| crystal | space group | system | method | remark | result |
|---|---|---|---|---|---|
| BiSbSTe<sub>2</sub> | R3m | 2D slab, number of layers: 2 | HSE06 | doubtful | ionization potential 4.83 eV |
| Bi2Sb4Se6Te3 | C2/m | sheet, 2 layers | LDA | - | cleavage energy 0.30 J/m² |